Simulation summary

formula; space group; case; functional; cleavage energy [J/m2]
ordered GeSe0.75Te0.25; Cmc21; freestanding sheet, thickness of 2 layers; rev-vdW-DF2; 0.5
α-tin monoxide; P4/nmm; freestanding sheet, thickness of 3 layers; PBE+D3(BJ); 0.6
Sn3ZnO4; Pmm2; sheet, 2 layers; PBE+D3(BJ); 0.4
Zr2SnPtS8; C2/m; sheet, 1 layer; PBE+D3(BJ); 0.4